Calculated properties

C17Fe5PtO16 (space group P-1, triclinic) was studied in DFT (PBEsol), where its calculated energy band gap equals 1.8 eV. CsCl-type IrAl was studied in MS1, where its DOS near E_F (about ±0.2 eV) equals 0.282 states/eV per atom. Within DFT (PBEsol), CsAgO2 (space group Pmmm) is found to have a bulk elastic modulus of 45 GPa. Be2SnGePAs3 (space group P1, triclinic) (under 0.5 GPa) was studied in r2SCAN50, where its calculated energy band gap equals 3.3 eV. Ga4As3Bi (space group P-43m, cubic) was studied in SevenNet-0 (machine-learned potential), where its cell volume per atom equals 26 Å³/atom. Within DFT-LDA, AlB2-type PuB2 (space group P6/mmm, hexagonal) (remark: not the ground state) is found to have a net magnetization of 1.1 Bohr magnetons per atom. La2Y3LuO9 (space group P3m1) (+0.8% biaxial strain in the (10-10) plane) was studied in r2SCAN meta-GGA, where its strain-induced change in total energy equals 0.498 meV per atom and its average in-plane stress (σ_xx + σ_yy)/2 (tensile > 0) equals 0.824 GPa. La5P4As (space group Immm) was studied in DFT (PBEsol), where its DOS near E_F (about ±0.2 eV) equals 0.122 states/eV per atom.